Simulation summary

Mo2CaBaN2 in P-4m2, no. 115 by DFT-HSE06 (remark: doubtful: it includes the strain energy of another functional's geometry) -> formation enthalpy -0.14 eV atom⁻¹
Al4ZnRu3 in Pmmm, no. 47 by WC (remark: doubtful: it includes the strain energy of another functional's geometry) -> formation enthalpy -0.55 eV atom⁻¹
strontium hexafluorotitanate (SrTiF6) in R-3m, no. 166 by DFT-PBEsol -> formation enthalpy -3.62 eV atom⁻¹
Cu2ZrSiGe in Cmcm, no. 63 by DFT (LDA) -> formation enthalpy -0.45 eV atom⁻¹
Zn3Au3Mg2 in Amm2, no. 38 by r2SCAN+SOC (remark: doubtful: it includes the strain energy of another functional's geometry) -> formation enthalpy -0.31 eV atom⁻¹
TiAu2Li2S4 in I-42m, no. 121 by SG4 (remark: doubtful: it includes the strain energy of another functional's geometry) -> formation enthalpy -0.80 eV atom⁻¹
In2CuAgS2Te2 in C2, no. 5 by DFT-r2SCAN -> formation enthalpy -0.46 eV atom⁻¹
Rb2Sb2SSe3 in P1, no. 1 by DFT-r2SCAN -> formation enthalpy -0.83 eV atom⁻¹
Pb6Se2S3 in C2, no. 5 by PET-OMat-S (machine-learned potential) -> formation enthalpy -0.41 eV atom⁻¹
In3AsS2 in Immm, no. 71 by DFT-r2SCAN -> formation enthalpy -0.50 eV atom⁻¹
Al4Ni3Ru in P4/mmm, no. 123 by DFT-PBEsol -> formation enthalpy -0.67 eV atom⁻¹
HgPt4 in R-3m, no. 166 by DFT (LDA) -> formation enthalpy -0.01 eV atom⁻¹
Hg3ZnS2Te2 in R3m, no. 160 by DFT-PBEsol -> formation enthalpy -0.21 eV atom⁻¹
InHg2CuTe4 in I-42m, no. 121 by DFT-PBEsol -> formation enthalpy -0.18 eV atom⁻¹
Rh6TiHf in P4/mmm, no. 123 by PET-OMat-S (machine-learned potential) -> formation enthalpy -0.69 eV atom⁻¹
Mo3SSe2Te3 in P3m1, no. 156 by rVV10 -> formation enthalpy -0.24 eV atom⁻¹
Sc4SnSe7 in P-3m1, no. 164 by rVV10 -> formation enthalpy -1.42 eV atom⁻¹
CsKS in P63/mmc, no. 194 by DFT-HSE06 -> formation enthalpy -0.92 eV atom⁻¹
VHf2Si2Ge in Cmmm, no. 65 by r2SCAN+rVV10 -> formation enthalpy -0.36 eV atom⁻¹
KCO3 in R-3c by LAK (remark: doubtful: it includes the strain energy of another functional's geometry) -> formation enthalpy -1.47 eV atom⁻¹
Ni2ZrZn in P4/mmm, no. 123 by DFT-HSE06 -> formation enthalpy -0.28 eV atom⁻¹
Cd6SSeTe4 in P3m1, no. 156 by PET-MAD-S 1.6 (machine-learned potential) -> formation enthalpy -0.62 eV atom⁻¹
PdPtMgSi in F-43m, no. 216 by DFT (LDA) -> formation enthalpy -0.66 eV atom⁻¹
InAgCa in I4/mmm, no. 139 by DFT-PBEsol -> formation enthalpy -0.36 eV atom⁻¹